bare Cu(111), reaction HfCp(NMe2)3 → C11H22HfN3* + H* (by C-H scission; HfCp(NMe2)3 = (cyclopentadienyl)tris(dimethylamido)hafnium) at a full inhibitor layer of aniline (bound by aniline → C6H6N* + ½ H2; 5.4 per nm²), less one molecule per cell,, 1.48 nm² cell, gas at 10 Pa by transition-state theory on optB88-vdW//r2SCAN+rVV10 (remark: not checked against measurements; a product has no bond to the surface, and might desorb; an unconfirmed saddle; with estimated vibrations) → lg(r_net / s⁻¹) per site, competing pathways excluded, T = 150 °C -20.6, lg(r_net / s⁻¹) per site, competing pathways excluded, T = 250 °C -17.2, lg(r_net / s⁻¹) per site, competing pathways excluded, T = 350 °C -14.8
SiH2(NHtBu)2 adsorbed on bare monoclinic ZrO2(-111), non-dissociative adsorption, θ = 0.75 nm⁻² by r2SCAN+rVV10 → deformation energy of the surface 0.56 eV, ΔE_def of the adsorbate 2.23 eV, interaction energy of the deformed adsorbate and surface -5.12 eV, change in nonlocal dispersion energy on adsorption -0.85 eV